Zn$_4$Cr$_3$W(P$_2$O$_7$)$_4$ [#1] | r2SCAN+U | formation energy: -2.2 eV/atom
LaN$_2$ [#15] | DFT-r2SCAN | formation energy: -1.0 eV/atom